First-principles data

Crystal & Case & Method & Remark & Adsorption energy (negative if bound) [eV] \\
\hline
CoCp2 adsorbed on fluorinated β-Ga2O3(010), with 2.9 terminal F and 8.7 bridging F per nm² & coverage 0.73 per nm², intact & RPBE-D3//r²SCAN+rVV10 & not checked against measurements; the surface is metastable, as it has a lower form; a bond of the surface opens & -1.68 \\